First-principles data

Within HISS+SOC, W3Al2 [P4/mbm] is found to have a calculated band gap of 0.00 eV. Within PET-OMat-S (machine-learned potential), Ge$_{6}$S$_{2}$Se$_{3}$Te [C2/m, no. 12] is found to have a bulk modulus of 33 GPa. MgAg$_{2}$SiSe$_{4}$ [I$\bar{4}$2m, no. 121] was studied in PBEsol, where its electron effective mass equals 0.11 m_e. CaLaIn$_{4}$ [Imm2, no. 44] (-1% uniaxial strain along [100]) was studied in r²SCAN+D3(BJ)-ATM, where its volume equals 27.4 Å³/atom. Within r2SCAN, Hg$_{5}$S$_{2}$SeTe$_{2}$ [C2/m, no. 12] (on the lattice of Sn5S2SeTe2) is found to have a mean distance to the nearest neighbour of 2.710 Å and a mean distance from the Hg site to its 6 nearest neighbours of 3.053 Å. Within vdW-DF-cx, SnGe2C [R3m] (at 4 GPa) is found to have a volume of 18.9 Å³/atom. Within r2SCAN, CoAuIn$_{3}$ [P3m1, no. 156] is found to have a resistivity times mean free path, ρλ (along c) of 32.27 10⁻¹⁶ Ω m². Na2ZnSiTe4 [I-4] was studied in r²SCAN+rVV10, where its hole mass (harmonic mean over directions) equals 0.437 m_e. Within DD-RSH-CAM, Y2SSe2 [C2/m] is found to have a calculated smallest direct gap of 3.034 eV. SbAs$_{3}$N$_{4}$O$_{4}$ [P1, no. 1] was studied in r²SCAN+D4, where its electron effective mass equals 0.52 m_e. Li$_{4}$RaSb$_{2}$ [R$\bar{3}$m, no. 166] was studied in r2SCAN, where its lowest optical phonon at the zone centre (negative if imaginary) equals 60.36 cm⁻¹. CoZn [Pm-3m] was studied in AM05, where its density of states within about 0.2 eV of the Fermi level equals 1.449 states/eV per atom, its mean Fermi velocity equals 2.107 10⁵ m/s, its spin polarisation near the Fermi level equals -79.18 %, its shear modulus (Hill average) equals 84.73 GPa, its Young's modulus (Hill average) equals 223.3 GPa and its elastic constant C11 equals 242.1 GPa. SrGeNb$_{2}$O$_{8}$ [C2/m, no. 12] (-1% biaxial strain in the (001) plane) was studied in HSE06 (remark: without LO-TO splitting), where its highest zone-center phonon equals 946 cm-1. Within r2SCAN, matlockite-type SrFBr [P4/nmm, no. 129] is found to have a lowest optical phonon at the zone centre (negative if imaginary) of 93.01 cm⁻¹, a mean lattice thermal conductivity at 300 K of 3.026 W/(m K), a lattice thermal conductivity across the c axis at 300 K of 3.576 W/(m K), a lattice thermal conductivity along the c axis at 300 K of 1.926 W/(m K) and a mean lattice thermal conductivity at 300 K with a single isotope of each element of 3.045 W/(m K). Within HSE03, EuLaZn3In [P3m1] is found to have a bulk modulus of 40 GPa. cubic perovskite CsMgCl3 [Pm-3m] was studied in SevenNet-0 (machine-learned potential), where its bulk modulus equals 30 GPa. Ni$_{4}$Sn$_{5}$Ge$_{3}$ [P$\bar{4}$3m, no. 215] was studied in PBEsol, where its volume equals 18.1 Å³/atom. Sc$_{2}$HfIn [P4/mmm, no. 123] was studied in HSE12s, where its density of states within about 0.4 eV of the Fermi level equals 0.781 states/eV per atom and its highest zone-centre vibration of the computed cell equals 245.3 cm⁻¹. Hg$_{2}$I$_{4}$BrCl [P1, no. 1] was studied in HSE06+D3, where its calculated band gap equals 2.89 eV. Within PBEsol, Sr$_{3}$CuAg$_{2}$As$_{3}$ [R32, no. 155] (-2% biaxial strain in the (10-10) plane) is found to have a volume of 22.9 Å³/atom. Zr$_{2}$FeRh [Cmmm, no. 65] was studied in PBEsol+DMFT, where its largest lasting moment of a d shell in the paramagnet equals 0.702 μB, its largest instantaneous moment of a d shell equals 1.823 μB and its mass enhancement of the quasiparticles equals 1.722. Within r2SCAN, ZnAlPS [R3m, no. 160] (+1% biaxial strain in the (10-10) plane) is found to have a volume of 20.2 Å³/atom. LaCuO$_{2}$ [P6$_{3}$/mmc, no. 194] (+0.5% biaxial strain in the (0001) plane) was studied in r2SCAN, where its calculated band gap equals 2.74 eV. MgTi$_{5}$Al$_{2}$ [Cmmm, no. 65] was studied in PBEsol+SOC (remark: doubtful: it includes the strain energy of another functional's geometry), where its energy of mixing from Ti3Al and Mg3Al in the I4/mmm structure equals 48.01 meV/atom.